We ran DD-PBE0 on HSE06 geometries on Be on Si's site in 3C-SiC (space group F-43m) (3C polytype, charge -1, spin 1/2, about C3v symmetry, nucleus: Si with 4 C at 1.88 to 1.89 Å, 4.64 Å from the atom with the most spin, mean of 3 alike) (remark: the isotropic part lacks core polarization) and found that its isotropic HFCC of ²⁹Si is -1.99 MHz and its A_dip(²⁹Si) (A∥ = A_iso + 2A_dip) is -1.05 MHz.